Simulation summary

[DFT (PBEsol)] InScGaAlO6 (R3, no. 146), uniaxial strain ε = +1.5% along [0001]: mean transverse strain = -0.352 %
[DFT (PBE)] TiMoRu2 (P4/mmm, no. 123), uniaxial strain ε = +3% along [001]: mean transverse strain = -1.061 %
[DFT (PBEsol)] TlIn2P3 (P3m1, no. 156), uniaxial strain ε = +4.5% along [1-100]: mean transverse strain = -1.214 %
[r2SCAN meta-GGA] Ti4CoAlN2 (P-6m2, no. 187), uniaxial strain ε = +3% along [0001]: mean transverse strain = -0.626 %
[DFT (PBE)] MoHfP2 (P-3m1, no. 164), uniaxial strain ε = +1.2% along [11-20]: mean transverse strain = -0.301 %
[r2SCAN meta-GGA] W7Mo (P-4m2, no. 115), uniaxial strain ε = +3% along [110]: mean transverse strain = -0.969 %
[DFT (PBEsol)] Ba2ZrPbO6 (P4/mmm, no. 123), uniaxial strain ε = -1% along [110]: mean transverse strain = 0.270 %
[DFT-LDA] WMo3N4 (P-6m2), +1% uniaxial strain along [1-100]: mean transverse strain = -0.236 %
[DFT (PBE)] Ga2Al5P2As5 (R3m), -3% uniaxial strain along [1-100]: mean transverse strain = 0.743 %
[DFT (PBE)] Ti2Nb2Co5Ni (P4/mmm, no. 123), uniaxial strain ε = -1.5% along [110]: mean transverse strain = 0.505 %
[DFT (PBEsol)] GeSi7C7Sn (P3m1, no. 156), uniaxial strain ε = -1% along [0001]: mean transverse strain = 0.229 %
[DFT (PBEsol)] beta-elemental tantalum (P42/mnm, no. 136), uniaxial strain ε = -3% along [001]: mean transverse strain = 1.077 %
[DFT (PBEsol)] LiFeAs (P4/nmm), +0.5% uniaxial strain along [001]: mean transverse strain = -0.105 %
[DFT (PBEsol)] In6GaAlN8 (P3m1), -1.5% uniaxial strain along [0001]: mean transverse strain = 0.407 %
[DFT (PBEsol)] Sc6NiTe2 (P-62m, no. 189), uniaxial strain ε = -2.4% along [11-20]: mean transverse strain = 0.908 %
[r2SCAN meta-GGA] Y3Pd4 (R-3, no. 148), uniaxial strain ε = +4.5% along [0001]: mean transverse strain = -1.533 %